Simulation summary

[r2SCAN] a-GaZnO (Ga:Zn = 1:1), metal with a share of the trapped electrons at interstitial H (charge -1; with two electrons trapped on metals) (remark: such values missed their lab check; a learned potential made the glass; some sites may ionize in a larger cell; most sites include a lasting rearrangement of the glass): arithmetic mean of the unsigned ⁷¹Ga quadrupole couplings C_Q (eQV_zz/h) at 38 such gallium sites = 26.1 MHz, ⁷¹Ga nuclear quadrupole coupling constant C_Q (smallest absolute value, 38 sites with Ga in that position) = 10.1 MHz, maximum absolute ⁷¹Ga quadrupolar coupling constant C_Q among 38 sites where that atom is Ga = 42.1 MHz, standard deviation (1σ) of the magnitude of the ⁷¹Ga quadrupolar coupling constant C_Q over 38 sites where that atom is Ga = 7.0 MHz
[r2SCAN on HSE06 geometries] monoclinic O2Zr, defect pair of substitutional Al on the Zr site and substitutional Cl on the O site, charge +1, spin 1/2, on the O site with 3 Zr at a mean 2.09 Å, about C1 symmetry, nucleus: O with 3 Zr at 2.06 to 2.17 Å, 2.65 Å from the atom with the most spin (remark: this charge is never the stable one; the sign means little, as η is near 1): quadrupolar coupling constant χ of oxygen-17 = -0.96 MHz
[r2SCAN] substitutional C at the Si site near the interface between SiO2 and the polar faces of 4H-SiC, 2.3 Å into amorphous SiO2 from interface 2 (C face, (000-1), of 4H-SiC), site bonded to 4 O (remark: one site in one model; one charge is only metastable; includes a wider rearrangement of the stack; the same calculation in HSE06 missed its lab check): E(+1/0) − E_V in terms of the 4H-SiC valence band edge = -0.40 eV
[HSE06] HfZrO4 (P21), interstitial Pd, an ordered alloy (remark: a lower state may be missing; less sure for a partly filled d or f shell; the host's gap may be too narrow; this method missed its lab check): (4+/2+) thermodynamic transition level above the valence band edge = 1.18 eV, (4+/2+) thermodynamic transition level below the conduction band edge = 4.55 eV, (2+/+) thermodynamic transition level above the valence band edge = 2.52 eV, (2+/+) thermodynamic transition level below the conduction band edge = 3.22 eV, (+/0) thermodynamic transition level above the valence band edge = 2.94 eV, (+/0) thermodynamic transition level below the conduction band edge = 2.80 eV